Simulation summary

With r2SCAN+rVV10, we obtain for the reaction GeH3C4H9(g) → GeH2C4H9* + H* (dissociative adsorption) at the two atoms of one dimer (bare Si and bare Si) on otherwise H-terminated Si(001)-(2×1) (2.36 nm² supercell) (remark: not checked against measurements) an adsorption energy before reaction (negative if bound) of -0.65 eV and a reaction energy (from the separated reactants to the product) of -2.72 eV.
Calculations on the etch step HBr(g) → Br (on 1 Ga) + H (on 1 O) (HBr splitting its H-Br bond, starting over Ga and O) on fluorinated β-Ga2O3(010), with 2.9 terminal F and 8.7 bridging F per nm² (1.37 nm² surface cell) with RPBE//r2SCAN+rVV10 (remark: not checked against measurements; the surface is metastable, as it has a lower form) yield an adsorption energy before reaction (negative if bound) of -0.02 eV, a reaction energy (from the separated reactants to the product) of 0.00 eV and an energy of the same dissociation (from the separated reactants to its lowest product found, which may be bonded otherwise than in the equation) of -0.45 eV.
With HSE06-D3(BJ)//r2SCAN+rVV10 with a ωB97M-V cluster correction, we obtain for the etch step (*O)2SiCl2 + HF(g) → (*O)SiCl2F + *OH (HF breaking the Si-O back bond; once the site has reacted with 1 HCl) on amorphous SiO₂ surface with a coverage of 4.1 OH/nm² (reacting Si: initial d(Si-O) = 1.60, 1.61 Å, d(Si-Cl) = 2.02, 2.04 Å, 1.61 Å bond broken, 1.45 nm² supercell) (remark: not checked against measurements; one patch of a glass that a learned potential made; one site of one small amorphous model; the surface is metastable, as it has a lower form) an adsorption energy before reaction (negative if bound) of -0.63 eV and a reaction energy (from the separated reactants to the product) of -0.65 eV.
Calculations on the reaction Si2H6(g) → Si2H5* + H* (dissociative adsorption) at the two atoms of one dimer (bare Si and bare Si) on clean 2×1-reconstructed Si(001) surface with one C impurity just beneath the reaction site (2.36 nm² surface cell) with HSE06-D3(BJ)//r2SCAN+rVV10 (remark: not checked against measurements) yield an adsorption energy before reaction (negative if bound) of -0.79 eV and a reaction energy (from the separated reactants to the product) of -2.71 eV.